Calculated properties

* amorphous InZnO_x (In/Zn = 1/1), O atom (bonded to 3 In and 1 Zn; 3.19 Å from the defect) at interstitial H (charge +1; as a hydroxyl; nearest metals In at 2.4 Å, Zn at 2.4 Å, In at 2.7 Å, Zn at 2.7 Å and In at 2.7 Å): r²SCAN (remark: not checked against measurements; a learned potential made the glass; without the cell's charged background, about 0.2 eV higher per unit of positive charge; with the core hole its sign may differ) initial-state O 1s binding-energy shift (relative to its element's mean in the defect-free film) 0.39 eV, initial-state O 1s binding-energy shift (relative to the same atom without the defect) 0.21 eV
* β-Si3N4(0001) with 6.0 NH2 and 6.0 NH per nm², band of the wag of NH2 bonded to Hf and Si (the lower in wavenumber of 2 such; one mode per cell) at the reacting site before the step N-HfCl2(NH2)* + NH3 → N-HfCl(NH2)2* + HCl (earlier: HfCl4 binds at N-H and loses Cl as HCl, then NH3 replaces the grafted group's Cl with NH2, releasing HCl), 1.5 nm² cell: r²SCAN+rVV10 share of the named motion in the band 78 %
* Ru(0001), with a quarter layer of O in hcp hollows (2×2), C atom (in C2H5; bonded to 2 H and C, and to 2 Ru of the surface) of reacted ZnEt2 (split into C2H5Zn (on Ru) and C2H5 (on Ru)), coverage 0.57 per nm²: r²SCAN+rVV10 (remark: other products may be lower) shortest bond length C-H 1.10 Å, longest bond length C-H 1.12 Å, bond length C-C 1.51 Å, shortest bond length C-Ru (to the surface) 2.18 Å, longest bond length C-Ru (to the surface) 2.41 Å, height above the adsorbate-free surface's top heavy atom 0.8 Å
* amorphous GaZnO_x (Ga/Zn = 1/2), O atom (bonded to 1 Ga and 3 Zn; 2.95 Å from the defect) at an O vacancy holding two H (charge +2; as one H on metal and a hydroxyl; the missing O was bonded to 1 Ga and 3 Zn; nearest metals Ga at 1.7 Å, Zn at 2.3 Å, Zn at 2.8 Å, Zn at 3.0 Å and Zn at 3.4 Å): r²SCAN (remark: not checked against measurements; a learned potential made the glass; without the cell's charged background, about 0.2 eV higher per unit of positive charge; with the core hole its sign may differ) initial-state O 1s binding-energy shift (relative to its element's mean in the defect-free film) 0.22 eV, initial-state O 1s binding-energy shift (relative to the same atom without the defect) -0.03 eV
* Mo3Si (space group Pm-3n), Cu migration by the vacancy mechanism, on Mo's site, paired with a vacancy of Mo: r²SCAN (remark: this method missed its lab check; an upper bound) activation energy of diffusion at a fixed vacancy concentration 1.74 eV
* interfacial Ti at coincident W(001)/TiN(001), interfacial solute density of one atom per 0.80 nm², 8:9 surface cells in coincidence at 45°, TiN side strained by -0.2% and -0.2%: RPBE (remark: the same calculation in r2SCAN missed its lab check; an idealized interface, with no sites tried inside the TiN) Rice-Wang change in the work of separation per solute atom (negative if embrittling) (solute on the TiN fracture surface) 3.41 eV
* gas-phase silylation Ni(Me-amd)2 + Si2H6 → Ni(Me-amd)(SiH3) + SiH3N(C(CH3)(NCH3))(CH3), Me-amd: N,N'-dimethylacetamidinate: ωB97X-D3(BJ) Ni-N distance (reacting bond in the first reactant) 1.92 Å, Ni-N Mayer bond order (reacting bond in the first reactant) 1.21, Hirshfeld charge on the Ni in the first reactant 0.18 e, Si-Si distance (reacting bond in the second reactant) 2.33 Å, Si-Si Mayer bond order (reacting bond in the second reactant) 0.95, Hirshfeld charge on the Si at the reaction site in the second reactant 0.2 e
* amorphous InGaO_x (In/Ga = 2/1), O atom (bonded to 3 In and 1 Ga; 2.64 Å from the defect) at an O vacancy holding two H (charge +2; as one H on metal and a hydroxyl; the missing O was bonded to 1 In and 2 Ga; nearest metals Ga at 2.0 Å, Ga at 2.1 Å, In at 2.4 Å, In at 3.0 Å and Ga at 3.7 Å): r²SCAN (remark: not checked against measurements; a learned potential made the glass; without the cell's charged background, about 0.2 eV higher per unit of positive charge; with the core hole its sign may differ) initial-state O 1s binding-energy shift (relative to its element's mean in the defect-free film) 0.57 eV, initial-state O 1s binding-energy shift (relative to the same atom without the defect) 0.18 eV
* transition state of the gas-phase oxidative addition Rh(acac) + H2S → RhH(acac)(SH), singlet path, step 2 of 2; acac: acetylacetonate: ωB97X-D3(BJ) magnitude of the imaginary frequency 376 cm-1, total Hirshfeld charge on the first reactant's atoms 0.11 e
* corundum (Al₂O₃), zirconium–hydrogen defect pair (Zr_Al–Hᵢ), charge -1, spin 1/2, about C1 symmetry, nucleus: Zr with 1 H at 1.77 Å and 6 O at 2.07 to 2.22 Å, part of the defect and with the most spin: HSE (remark: not checked against measurements) quadrupole coupling eQVzz/h of ⁹¹Zr -48.2 MHz, field-gradient asymmetry η 0.52
* Ga₂O₃ in the amorphous phase, nearest metal to an H on metal at interstitial H (charge -1): HSE06 ΔSCF on r²SCAN geometries (remark: not checked against measurements; a learned potential made the glass; some sites aren't minima in HSE06; some sites include a lasting rearrangement of the glass; most sites probably have a lower form) scatter (1σ) of the core-level Ga 2p binding-energy shift (over 33 sites where that is Ga) 0.25 eV
* a-InGaZnO (In:Ga:Zn = 4:1:1), O atom (bonded to 3 In and 1 Zn at 2.15 to 2.24 Å), non-defective cell, melt-quench realization 6: r²SCAN with semicore states (remark: such values missed their lab check; a learned potential made the glass) quadrupole coupling C_Q of ¹⁷O -0.93 MHz
* interstitial O near the interface of SiO2 on the polar faces of GaN, 6.2 Å into the amorphous SiO2 from interface 1, the Ga face, (0001), of GaN against SiO2, bonded to 1 O + 1 Si at charge +1, bonded to 1 Ga + 1 Si at charge -2: HSE (remark: one site in one model; its depth differs with its charge) net spin moment (charge state +1) 1 μB, length of the O atom's shortest bond, to O (charge state +1) 1.289 Å, intrinsic atomic orbital (IAO) charge of the O atom (charge state +1) -0.18 e, largest Hirshfeld spin of one atom, on O (charge state +1) 0.48 μB
* layered hexagonal (held flat) AlN with Zn on 16.7% of the cation sites and Si on 16.7% of the cation sites, clamped to the wurtzite phase's (0001) plane at -2% biaxial strain, one quasi-random Al32Zn8Si8N48 cell: GGA-PBEsol (remark: not checked against measurements) lattice constant a 3.043 Å, lattice constant c 4.883 Å
* α-AlF₃(011̄2) at its sixfold-coordinated site, reaction Al(acac)2* + F* → Al vacancy + AlF(acac)2(g) at a top Al atom (originally bonded to 6 F), 1.92 nm² supercell: RPBE//r²SCAN+rVV10 (remark: not checked against measurements; a state may be metastable) desorption energy of the etch product 1.39 eV
* CuBr(110), reaction Cu* + Br* + PMe3(g) → Cu vacancy + CuBr(PMe3)(g) at a top Cu atom (originally bonded to 3 Br), 1.78 nm² cell: RPBE//r²SCAN+rVV10 (remark: not checked against measurements; the whole slab distorted, so it may not be the real surface) overall reaction energy per atom removed -0.54 eV
* hexagonal La₂O₃(0001) hydroxylated to 10.0 OH/nm², reaction O-H* + O-AlCl2* → (O)2AlCl* + HCl (later ligand exchange; following O-H* + AlCl3 → O-AlCl2* + HCl; the grafted Al is bonded to one O and one OH of the surface), 1.20 nm² supercell: ωB97M-V//r²SCAN+rVV10 (remark: r2SCAN+rVV10 missed its lab check on barriers; the products lie above the transition state; the saddle covers only part of the step) overall barrier (largest rise from any state to a later one, desorption included) 2.19 eV
* one adsorbed In atom on an Mg(0001) substrate: RPBE (remark: the same calculation in r2SCAN+rVV10 missed its lab check on metal adatoms) adsorption energy from the free atom (negative if bound) -1.653 eV
* amorphous phosphosilicate with a 1:8 phosphorus-to-silicon atom ratio (represented by Si₃₂P₄O₇₄), reaction Si-O + CH3OH → Si-OCH3 + H-O of one molecule with one Si-O bond, attack at Si 4-fold coordinated by O, leaving O 2-fold coordinated by Si with a 126° bond angle, one 1.63 Å bond chosen for low TS and product energies: transition-state theory on r²SCAN+rVV10 (remark: not checked against measurements; the glass is a bond-switching model; may be several orders of magnitude too high; no tunnelling or back reaction) log10 of the rate constant in s⁻¹ (once the molecule is beside the bond, 25 °C) 1.1, log10 of the rate per bond in s⁻¹ (in equilibrium with the gas at 1 bar, 25 °C) 0.4
* a single Co adatom at a B step (with a triangular microfacet) of Ti(0001): transition-state theory on r²SCAN+rVV10 with PBEsol's prefactor (remark: this method missed its lab check on barriers) rate per path of descending the step by a hop (25 °C) 6.3e-09 s⁻¹, rate per path of descending the step by a hop (100 °C) 8.7e-05 s⁻¹, rate per path of descending the step by a hop (250 °C) 4.5 s⁻¹, rate per path of descending the step by a hop (400 °C) 1900 s⁻¹
* cubic diamond (C), hafnium substitutional (Hf_C), energetically preferred configuration in each charge state: HSE relaxation volume (charge 0) 15.7 Å³, slope of the formation energy with tensile biaxial strain in the (001) plane (charge 0) -809 meV/%, slope of the formation energy with tensile strain under uniaxial stress along [110] (charge 0, minimum over orientations) -523 meV/%, slope of the formation energy with tensile strain under uniaxial stress along [110] (charge 0, maximum over orientations) -278 meV/%
* otherwise clean Si₀.₅Ge₀.₅(001)-(2×1) coherently strained to Si (−2.0% strain), reaction GaCH3* → Ga* + CH3* (decomposition of an adsorbed fragment; the group's CH3 moves to a surface Ge atom that is bonded to its site) bridging neighbouring atoms of two dimers in one row (Si and Si), 2.36 nm² supercell: transition-state theory on HSE06-D3(BJ)//r²SCAN+rVV10 (remark: r2SCAN+rVV10 missed its lab check on barriers; one random arrangement of the alloy; the reference surface relaxed to a lower form) log10 of the rate constant of crossing the barrier in s⁻¹ (400 °C) 4.2, log10 of the rate constant of crossing the barrier in s⁻¹ (600 °C) 6.2, log10 of the rate constant of crossing the barrier in s⁻¹ (800 °C) 7.4, log10 of the rate constant of crossing the barrier in s⁻¹ (1000 °C) 8.3
* indium gallium zinc oxide (InGaZnO₄) (space group P2/m), nitrogen–tin defect pair (N_O–Sn_Ga), ordered cations, at the O site with nearest neighbours 2 Ga + 2 Zn (d_avg = 2.03 Å), spin moment 1 μB in the +3 charge state and 0 μB in the +2 charge state: r²SCAN (remark: one charge is never the lowest (negative U); the pair isn't bound at some charges; one charge would lose its carrier to a band; this method missed its lab check) transition level above valence band (+3/+2) -0.36 eV, transition level below conduction band (+3/+2) 2.15 eV
* Ge(100)-(2×1), with one H on each dimer atom, surface Ge atom (bonded to 3 Ge, and to O of the adsorbate; level with the adsorbate-free surface's top heavy atom) beside reacted atomic O (turned into OH (with H from the slab, on Ge)), coverage 0.78 per nm²: r²SCAN+rVV10 (remark: other products may be lower) shortest bond length Ge-Ge 2.44 Å, longest bond length Ge-Ge 2.52 Å, bond length Ge-O (to the adsorbate) 1.80 Å